First-principles data

LaPtP (P63/mmc), on the lattice of LaPtAs
functional: PBEsol
ρ_0λ along c: 121.3 10⁻¹⁶ Ω m²

Pb2GeTe2F2 (P-4m2)
functional: LC-ωPBE
mean atomic volume: 25.5 A^3/atom

AsCl2Br (P1)
functional: LDA
calculated energy band gap: 1.90 eV

MoPt2-type VNi2
functional: PBEsol
remark: without LO-TO splitting
highest phonon wavenumber at q = 0 (without LO–TO splitting): 278 1/cm

monoclinic yttrium(III) oxide (C2/m)
functional: r2SCAN
static k value: 20.6
lab value: Y2O3 (cubic, Ia-3): static permittivity = 15

MgZrIrGa (F-43m)
functional: EV93
calculated smallest direct gap: 1.347 eV

Zn2GeTe4 (I-42m)
functional: r2SCAN+D3(BJ)-ATM
reciprocal of the direction-averaged inverse hole effective mass: 0.387 mₑ

Ta2W2Al (I4/mmm), on the lattice of Ta2W2Cu
functional: PBEsol+SOC
density of electronic states g(E) within roughly 0.2 eV on either side of the Fermi level: 0.729 states/eV per atom

Nb11Ni (Immm)
functional: r2SCAN
wavenumber of the lowest-lying optical phonon at the Brillouin zone centre (negative if imaginary): 106.1 1/cm

Fe4Al3 (I4/mmm), +4.5% uniaxial strain along [001]
functional: r2SCAN
unit-cell edge length a: 2.984 Å
c: 20.29 Å
density: 5.593 g/cm³
average nearest-neighbour interatomic distance: 2.498 Å
distance from iron to the closest atom in its first coordination shell: 2.455 Å
distance from Fe to its farthest first-shell neighbor: 3.258 Å

ScAlGe (P-62m)
functional: PBEsol
electron-phonon resistivity at 300 K: 89.2 μΩ cm

RaPbWO6 (P312)
functional: HISS
calculated smallest direct gap: 3.217 eV